Computed values

crystal, symmetry, system, theory, result, experiment
TaReCoGe, F-43m, no spin, DFT-r2SCAN, formation energy 0.0 eV per atom, -
NaTlS2, I-42d, -, DFT-r2SCAN, net magnetic moment 0.0 μB per atom, -
VRe4N3, P-6m2, -, DFT-r2SCAN, formation energy -0.4 eV per atom, -
SrLuCuS3, Cmcm, -, DFT-PBE, density 5.48 g/cm³; energy above competing phases -46 meV/atom; cohesive energy 4.75 eV/atom, -
AlP, Aem2, -, DFT-r2SCAN, formation energy -0.6 eV per atom, "AlP (F-43m): formation enthalpy -166.5 kJ/mol (single crystal, 298 K)"
ScNi4Al, F-43m, -, DFT-r2SCAN, formation energy -0.5 eV per atom, -
LiBaPrTe3, Cmcm, -, DFT-PBE, formation energy -1.5 eV per atom, -
Cs2NiF5, P4/mmm, -, PBE+U, net magnetic moment 0.0 μB per atom, -
rock salt TiN, Fm-3m, -, derived from r2SCAN and from the RPA on formation and cohesion (on PBEsol's orbitals), excess of the RPA's formation energy over the functional's 0.21 eV per atom, -
Cu3PO4, I-42m, no spin, r2SCAN+rVV10, volume 11 Å³ per atom, -
CdI2-type Zn(OH)2, -, -, r2SCAN+rVV10, net magnetic moment 0.0 μB per atom, -
CeIrGe, Pnma, -, DFT-r2SCAN, density 11.38 g/cm³; energy above competing phases -26 meV/atom; cohesive energy 5.93 eV/atom; states at Fermi level 1.29 per eV per atom, -
Ca2Hg2FeO5, C2/m, -, r2SCAN+U, volume 16 Å³ per atom, -
MgReO4, C2/m, -, DFT-r2SCAN, shear modulus 92 GPa, -
Na2TiF6, Fddd, -, DFT-r2SCAN, formation energy -3.4 eV per atom, -
NaLiMnTe2, P3m1, -, DFT-r2SCAN, formation energy -1.0 eV per atom, -
LaB3O6, R3, -, DFT-PBE, formation energy -2.7 eV per atom, -
YNiO3, C2/m, -, r2SCAN+U, volume 11 Å³ per atom, -
LaGdPb, P63/mmc, -, DFT-r2SCAN, density 8.72 g/cm³; energy above competing phases 36 meV/atom; cohesive energy 4.21 eV/atom; states at Fermi level 0.36 per eV per atom, -
CoMoCl5, C2/m, -, r2SCAN+U, volume 24 Å³ per atom, -
CdNi4Mn7F24, P312, transition: Curie, r2SCAN+U fit to orders, mean-field Curie temperature by the fit to orders 95 K; Curie-Weiss temperature by the fit to orders -61 K; magnon bandwidth by the fit to orders 38 meV; spin-wave stiffness by the fit to orders 36 meV Å², -
zinc blende HgSe(100) surface, -, -, DFT-PBE, ionization potential 5.3 eV, HgSe (F-43m): ionisation energy 5.8 eV (photoelectric threshold)
Cs2MgSn, Cmcm, -, DFT-HSE06, volume 48 Å³ per atom, -
Sc3BSb, Pm-3m, -, DFT-PBE, formation energy -0.7 eV per atom, -
CuZn3AlTe5, C2221, -, DFT-r2SCAN, formation energy -0.5 eV per atom, -
NiCoF6, C2/c, -, r2SCAN+U, volume 12 Å³ per atom, -
YInO3, P63/mmc, -, DFT-PBE, density 5.76 g/cm³; energy above competing phases 28 meV/atom; cohesive energy 5.71 eV/atom, -
Ba2NiIrO6, R-3m, -, DFT-r2SCAN, theoretical band gap 0.5 eV, -
TaRhP, Pnma, -, DFT-r2SCAN, density 12.39 g/cm³; energy above competing phases 32 meV/atom; cohesive energy 6.45 eV/atom; states at Fermi level 0.56 per eV per atom, -
EuLuAl2O6, Pmc21, -, DFT-r2SCAN, net magnetic moment 0.6 μB per atom, -
MnCrSe2, Pmc21, -, r2SCAN+rVV10, density 4.61 g/cm³; energy above competing phases 196 meV/atom; cohesive energy 3.79 eV/atom; states at Fermi level 0.49 per eV per atom, -
Ba2FeTaO6, Fm-3m, -, r2SCAN+U, bulk modulus 167 GPa, -